| Crystal | System | Functional | Remark | Result |
|---|---|---|---|---|
| Me-amd adsorbed on Al/Ni-terminated NiAl(110) precovered with 4.3 CN per nm² | 0.94 nm² cell, Me-amd: N,N'-dimethylacetamidinate | rev-vdW-DF2 | the layer rearranges into a higher form than its reference, and a lower one may exist; the search may have missed a lower arrangement of the layer | shortest N–Al bond length between adsorbate and surface 1.95 angstrom; longest C–N bond in the adsorbed species 1.47 angstrom; intra-adsorbate C–C bond length 1.51 angstrom |
| NH2 adsorbed on amorphous Al2O3 with 7.2 OH per nm² | coverage 0.90 per nm², intact | r2SCAN+rVV10 | one small patch, and a learned potential made the glass; the surface is metastable, as it has a lower form | shortest bond from adsorbate N to surface Al 2.00 angstrom; largest-magnitude change in N-H bond length on adsorption (signed) -0.007 angstrom |
| NH3 on the bare aluminum (111) surface | coverage 0.91 per nm², intact | r2SCAN+rVV10 | - | shortest bond from adsorbate N to surface Al 2.09 angstrom; largest-magnitude change in N-H bond length on adsorption (signed) 0.005 angstrom |